1. Al3Fe4, thin (001)-oriented layer, approximately 10 Å thick, {100} in cubic notation, with gallium replacing the outermost aluminum: HISS (remark: doubtful) work function 3.85 eV
2. Co3Mn(0001) in No. 166, film 15.8 angstroms in thickness: HSE06 hybrid DFT (remark: doubtful) work function 4.85 eV